Calculated properties

| Compound | Space group | Case | Theory | Result |
|---|---|---|---|---|
| AlAsO4 | I-4 | for T = 300 K | DFT-r2SCAN | κL,a 16 W/m·K; b-axis lattice thermal conductivity 16 W/m·K; κ_lat (c axis) 9.8 W/m·K |
| MgMoTeO6 | P21212 | at 300 K | r²SCAN+rVV10 | κph 3.1 W/m·K; lattice thermal conductivity without isotope scattering 3.1 W/m·K; phonon thermal conductivity for a grain size of 100 nm 2.5 W/m·K; lattice heat diffusivity 1.3 mm²/s; ρc_v 2.40 MJ/(m³ K); heat-capacity-weighted anharmonic linewidth-to-frequency ratio in percent 2.6 |
| Fr2SrV4O12 | P4/mmm | at 300 K | r²SCAN+U | κL,a 1.2 W/m·K; b-axis lattice thermal conductivity 1.2 W/m·K; κ_lat (c axis) 1.5 W/m·K |
| SrB12H12 | P31c | for T = 300 K | DFT-r2SCAN | κph 1.7 W/m·K; lattice thermal conductivity without isotope scattering 1.7 W/m·K; phonon thermal conductivity for a grain size of 100 nm 1.4 W/m·K; lattice heat diffusivity 1.1 mm²/s; heat-capacity-weighted anharmonic linewidth-to-frequency ratio in percent 1.0 |
| MgCoP4O12 | C2/c | at 600 K | r²SCAN+U | κph 1.7 W/m·K; lattice thermal conductivity without isotope scattering 1.7 W/m·K; lattice heat diffusivity 0.56 mm²/s; heat-capacity-weighted anharmonic linewidth-to-frequency ratio in percent 3.9 |
| Cd2RuC6N6 | P-31m | for T = 300 K | DFT-r2SCAN | κL,a 2.5 W/m·K; b-axis lattice thermal conductivity 2.5 W/m·K; κ_lat (c axis) 2.9 W/m·K |
| Ba2C4O4N4 | P-1 | for T = 300 K | DFT-r2SCAN | κph 1.1 W/m·K; lattice thermal conductivity without isotope scattering 1.1 W/m·K; heat-capacity-weighted anharmonic linewidth-to-frequency ratio in percent 3.5 |
| CuHPO4 | R-3 | for T = 300 K | DFT-r2SCAN | κL,a 2.9 W/m·K; b-axis lattice thermal conductivity 2.9 W/m·K; κ_lat (c axis) 3.6 W/m·K |
| Ca3RhC3N3 | P63/m | for T = 300 K | DFT-r2SCAN | κL,a 1.8 W/m·K; b-axis lattice thermal conductivity 1.8 W/m·K; κ_lat (c axis) 3.3 W/m·K |
| Ca2H3Br | P-3m1 | for T = 300 K | DFT-r2SCAN | κph 1.9 W/m·K; lattice thermal conductivity without isotope scattering 1.9 W/m·K |
| ZnGeP2O8 | C2/m | for T = 300 K | DFT-r2SCAN | κL,a 3.6 W/m·K; κ_lat (c axis) 2.2 W/m·K |
| MgCN2 | I-42d | at 300 K | DFT-r2SCAN | κL,a 4.5 W/m·K; b-axis lattice thermal conductivity 4.5 W/m·K; κ_lat (c axis) 8.4 W/m·K |
| SrCoN3 | C2/m | at 300 K | DFT-r2SCAN | κph 2.4 W/m·K; lattice thermal conductivity without isotope scattering 2.4 W/m·K; phonon thermal conductivity for a grain size of 100 nm 1.9 W/m·K; lattice heat diffusivity 1.3 mm²/s; heat-capacity-weighted anharmonic linewidth-to-frequency ratio in percent 3.2 |
| Na2PdC2 | P-3m1 | at 300 K | DFT-r2SCAN | κph 6.6 W/m·K; lattice thermal conductivity without isotope scattering 6.6 W/m·K; phonon thermal conductivity for a grain size of 100 nm 5.2 W/m·K; lattice heat diffusivity 3.4 mm²/s; heat-capacity-weighted anharmonic linewidth-to-frequency ratio in percent 3.2 |
| PdN2O6 | P21/c | for T = 300 K | r²SCAN+rVV10 | κph 3.2 W/m·K; lattice thermal conductivity without isotope scattering 3.2 W/m·K; phonon thermal conductivity for a grain size of 100 nm 2.6 W/m·K; lattice heat diffusivity 1.5 mm²/s; heat-capacity-weighted anharmonic linewidth-to-frequency ratio in percent 1.8 |
| K3TbP2O8 | P21/m | for T = 300 K | DFT-r2SCAN | b-axis lattice thermal conductivity 1.7 W/m·K |